Calculated properties

Task: estimate the PET-MAD-S 1.6 (machine-learned potential) result for tetragonal AlAuCd<sub>2</sub>Se<sub>4</sub> in #121 (remark: without LO-TO splitting).
Answer: highest phonon wavenumber at q = 0 (without LO–TO splitting) 340 cm⁻¹

Q: What does PBEsol give for tetragonal Mg<sub>2</sub>NbZn<sub>3</sub> in #123?
A: The formation energy per atom is -0.04 eV/atom.

Task: estimate the rVV10 result for Pb2HgO2I2 in C2/m.
Answer: effective mass of electrons 0.44 m_e

Task: estimate the PBEsol result for RbCsSc2S4 in P-6m2.
Answer: static ε<sub>r</sub> 14.6

Q: What does r2SCAN give for monoclinic As<sub>3</sub>Sc<sub>6</sub>Se<sub>2</sub>Te in #12?
A: The theoretical density is 5.057 g/cc, the average nearest-neighbor distance is 2.700 Å, the a is 6.770 Å, the lattice parameter b is 11.72 Å, the cell length c is 6.841 Å and the cell angle beta (conventional cell) is 109.3 deg.

Q: What does r2SCAN+rVV10 give for Ag2WS4 in I-42m (+3% uniaxial strain along [100], other dimensions held)?
A: The lowest optical-branch frequency at the BZ center (negative for an imaginary mode) is 46.49 cm⁻¹.

Task: estimate the HSE06 result for trigonal F<sub>2</sub>HNa<sub>3</sub> in #164.
Answer: a 3.312 Å, cell length c 8.121 Å, theoretical density 2.324 g/cc and average nearest-neighbor distance 2.337 Å

Task: estimate the r2SCAN result for tetragonal indium orthoarsenate in #88 (on the lattice of BiAsO4) (remark: without LO-TO splitting).
Answer: highest phonon wavenumber at q = 0 (without LO–TO splitting) 709 cm⁻¹

Task: estimate the r2SCAN+SOC result for HfNb2Al in P4/mmm.
Answer: volume per atom 18.4 Å³ per atom

Q: What does r2SCAN give for trigonal AuCuGe<sub>2</sub>Lu<sub>2</sub> in #156 (on the lattice of Y2AuCuGe2) (remark: doubtful)?
A: The unscreened plasma frequency along c is 1.285 eV and the ρ<sub>0</sub> × λ (∥ c) is 108.7 10⁻¹⁶ Ω m².

Task: estimate the r2SCAN result for MgCdS2 in R3m.
Answer: calculated energy gap 2.42 eV

Q: What does r2SCAN give for cubic Ge<sub>3</sub>Pb<sub>5</sub> in #215?
A: The density of electronic states g(E) within roughly 0.2 eV on either side of the Fermi level is 0.189 states/eV per atom.

Task: estimate the PET-OMat-S+D3(BJ) (machine-learned potential) result for monoclinic BiGeSeTe<sub>2</sub> in #5 (-1% biaxial strain in the (001) plane).
Answer: ΔE vs. the undeformed cell 1.258 meV per atom and direction-averaged in-plane stress σ<sub>ip</sub> (positive for tension) -0.656 GPa

Task: estimate the DD-RSH-CAM result for cubic Be<sub>3</sub>Se<sub>4</sub>Zn in #215 (at 7.5 GPa).
Answer: calculated minimum direct energy gap 3.827 eV

Task: estimate the LDA (VWN) result for tetragonal Ag<sub>2</sub>CuMg in #139 (-2.4% biaxial strain in the (110) plane).
Answer: density of electronic states g(E) within roughly 0.2 eV on either side of the Fermi level 0.294 states/eV per atom and Fermi-surface average of v<sub>F</sub> 12.06 10⁵ m/s

Task: estimate the PBEsol result for orthorhombic tellurium disulfide in #43.
Answer: theoretical density 4.127 g/cc, average nearest-neighbor distance 2.418 Å, a 9.475 Å, lattice parameter b 12.84 Å, cell length c 5.071 Å and mean bond length between the S site and its 2 nearest neighbours 2.525 Å